Computed values

At the GGA-PBEsol level, diamond (C) (-2% biaxial strain in the (001) plane) (remark: doubtful) shows an energy relative to the unstrained structure of 17.42 meV atom⁻¹.
According to GGA-PBEsol, GaCu (P3m1) has a ρ of 7.995 g cm⁻³, a ⟨d_NN⟩ of 2.530 Å, an a-axis lattice constant of 2.775 Å, a lattice parameter c of 8.302 Å and an average Ga-site bond length (12 nearest neighbors) of 2.747 Å.
At the PET-OMAD-S (machine-learned potential) level, Rh1 Sc1 (R-3m, No. 166) shows a VRH shear modulus G of 50.32 GPa, an E_Hill of 134.8 GPa, an elastic tensor component C11 of 193.7 GPa, an elastic tensor component C12 of 112.1 GPa, an elastic tensor component C44 of 57.92 GPa and a ν (Hill average) of 0.339.
According to PET-OMAD-S (machine-learned potential), O3-NaRhO2 (R-3m) has a VRH shear modulus G of 67.67 GPa, an E_Hill of 171.8 GPa, an elastic tensor component C11 of 270.6 GPa, an elastic tensor component C12 of 97.92 GPa, an elastic tensor component C13 of 70.71 GPa and an elastic tensor component C33 of 152.0 GPa.
At the LDA level, BAl2P2As (I-4m2) shows an E_f of -0.25 eV per atom.
At the GGA-PBE level, Mo1 W7 (P-4m2, No. 115) shows an average DOS within approximately ±0.2 eV of the Fermi level of 0.329 states/eV per atom.
According to PET-OMAD-S (machine-learned potential), half-Heusler YPtSb has a lattice thermal conductivity at room temperature, averaged over x, y and z of 6.399 W/m-K and a lattice thermal conductivity (κ_xx + κ_yy + κ_zz)/3 at room temperature with one isotope per element of 6.426 W/m-K.
According to LDA, O8 Si1 Sn3 (Immm, No. 71) has an atomic volume of 10.8 A^3/atom.